First-principles data

Within WC, neutral O at an interstitial site in Li2CuSb (#216) (32 atoms per supercell) is found to have a computed HOMO-LUMO gap of 0.199 eV.